Computed values

Task: estimate the r²SCAN+U result for NiTe6O13 in R-3, No. 148 (at a temperature of 300 K).
Answer: third-order anharmonic force in classically sampled thermal configurations as a percent of the harmonic force 15, percentage share of four-phonon interactions in the scattering of heat-conducting phonons 9 and percent of lattice heat conduction due to interband phonon tunneling 28